{"formula": "Li3Ni2In3O8", "sg": "F222", "xc": "r2SCAN+U", "density [g/cm³]": 6.13, "energy above competing phases [meV/atom]": 24}